{"compound": "GaTe (gallium(II) telluride)", "system": "two-dimensional crystal", "method": "PBE", "electron affinity χ [eV]": 3.88}